LC-ωPBE-D3(BJ)/SMD//B3LYP-D4 run on SiH(SiH3)2-Cl + H2O (aqueous Si-Cl cleavage assisted by HF, cluster model of halogen-etched Si), 3 further explicit waters, etchant at 1 mol/L, associative path (remark: this method missed its lab check; the change with temperature is unreliable; rough, as its top isn't a saddle) finished: decadic logarithm of the Eyring–Polanyi rate per bond in s⁻¹ at 80 °C with etchant at 1 mol dm⁻³ = 6.0
harmonic transition-state theory on RPBE//rev-vdW-DF2 run on adsorbed Ti(CH3)Br3 + adsorbed H → adsorbed TiBr3 + adsorbed CH4 on Al-terminated Al3Ti(110) finished: log10 of the forward rate coefficient in s⁻¹ per surface site at 200 °C, for unit coverages of the reactants = 5.6, log10 of the forward rate coefficient in s⁻¹ per surface site at 300 °C, for unit coverages of the reactants = 7.0, log10 of the forward rate coefficient in s⁻¹ per surface site at 400 °C, for unit coverages of the reactants = 8.0
r2SCAN+rVV10 run on bare (100) face of TiN, reaction SiMe2(nBu)(NMe2) → C8H20NSi* + H* (by C-H scission, with the H going to the surface's N; SiMe2(nBu)(NMe2) = butyl(dimethylamino)dimethylsilane), 1.16 nm² cell (remark: crowded by its periodic images) finished: d_TS(H–N) of the bond formed in the reaction = 1.29 Å, d_TS(C–H) of the bond cleaved in the reaction = 1.51 Å, lower bound for the imaginary normal-mode frequency of the first-order saddle point = 1323 cm^-1
transition-state theory on r2SCAN+rVV10 run on bilayer-stepped 4H-SiC(0001), otherwise H-saturated, reaction NH2* → NH* + H* (decomposition of an adsorbed fragment; the group's H moves to a surface C atom that is two bonds from its site) at two neighbouring atoms of a step's edge (C-NH2 and bare C), 2.62 nm² cell (remark: this method missed its lab check on barriers; the reference surface relaxed to a lower form) finished: log10 k (k in s⁻¹) at 1100 °C = 9.0, log10 k (k in s⁻¹) at 1350 °C = 9.6, log10 k (k in s⁻¹) at 1600 °C = 10.1